Within RPBE ΔSCF on r²SCAN+rVV10 geometries, a surface Ir atom (bonded to 9 Ir, and to Mo of the adsorbate; 0.2 Å above the adsorbate-free surface's top heavy atom; one of 2 alike) beside the adsorbed product of the step MoCl4* → MoCl3* + Cl* (earlier: MoCl5 dissociates at its bond to Cl) on pristine Ir(111) (coverage 0.98 × 10¹⁴ cm⁻²) (remark: its lab check passed, but had no case like this; the product may have lower forms) is found to have a binding energy of the Ir 4f7/2 photoemission line (zero at the Fermi level, calibrated using one measured line) of 60.64 eV and an Ir 4f7/2 core-level shift with respect to the substrate line of -0.16 eV.